First-principles data

Formula	Symmetry	Theory	Remark	Energy of mixing from SrCl2 and BaCl2 in the Fm-3m structure [meV/atom]
ordered Ba0.5Sr0.5Cl2	P4/mmm, No. 123	WC	doubtful: it includes the strain energy of another functional's geometry	7.753